YAsO (Imm2, no. 44) by DFT (r2SCAN) => average Bader volume per Y atom 13.7 Å^3, average Bader volume per As atom 26.8 Å^3, average Bader volume per O atom 14.9 Å^3
Pd12Cu3Al (P4/mmm, no. 123) by DFT (r2SCAN) => worst-axis resistivity scaling figure of merit ρ_0 × λ 8.24 ×10⁻¹⁶ Ω m²
SrLaAuSe3 (Cmcm, no. 63) by r²SCAN+rVV10 shifted to the HSE06 gap => theoretical absorption edge offset above E_g 0.09 eV, direct absorption edge (α = 10 μm⁻¹) 2.99 eV, direct optical absorption coefficient α at λ = 589 nm 0.52 per μm, maximum theoretical PV efficiency for a 0.5-micrometer-thick absorber (direct absorption only) 18.5 %
RbNb3O6(TeO3)2 (Pbcm, no. 57) by DFT (r2SCAN) => average Bader volume per Rb atom 24.4 Å^3, average Bader volume per Nb atom 9.2 Å^3, average Bader volume per Te atom 18.3 Å^3, average Bader volume per O atom 14.7 Å^3
Pb3Te2Cl2 (C2/m, no. 12) by r²SCAN shifted to the HSE06 gap + spin-orbit coupling => refractive index n for 589 nm light polarised at 29° to the c axis 3.16, refractive index along the b axis at 589 nm 4.70, n(589 nm) at 12° from the a axis 5.06
hydronium nitrate (Pna2_1, no. 33) by r²SCAN+rVV10 => electron effective mass m_e* along the c direction 3.7 m_0, m_e* along b 6.5 m_0, electron effective mass along a 14 m_0
Ba2NiIr3Sn4 (P-4m2, no. 115) by DFT (r2SCAN) => intensity reflection coefficient at 450 nm 45 %, intensity reflection coefficient at 550 nm 57 %, intensity reflection coefficient at 633 nm 56 %, intensity reflection coefficient at 650 nm 56 %
K3BSe3 (C2/c, no. 15) by r²SCAN+rVV10 => V_zz at the B nucleus 2.19 ×10²¹ V/m², boron electric field gradient (EFG) asymmetry parameter 0.08, modulus of the boron nuclear quadrupole coupling e²Qq/h 2.15 MHz, highest-frequency B NQR line 1.07 MHz
C16H11ClN2OS2 (P-1, no. 2) by r²SCAN+rVV10 => m_e* 8.10 m_0
Sr2MgAg3Sn4 (P-4m2, no. 115) by DFT (r2SCAN) => density of electronic states at ε_F 0.41 per eV per atom
CaB2C2 (P4/mbm) by DFT (r2SCAN) => Ca 3d partial density of states at the Fermi level per eV per Ca atom 0.12, B 2p partial density of states at the Fermi level per eV per B atom 0.072, C 2p partial density of states at the Fermi level per eV per C atom 0.13
LaIr2Sn2 (P4/nmm) by DFT (r2SCAN) => C11 184 GPa, C12 104 GPa, C13 115 GPa, C33 206 GPa, C44 36.0 GPa, C66 41.1 GPa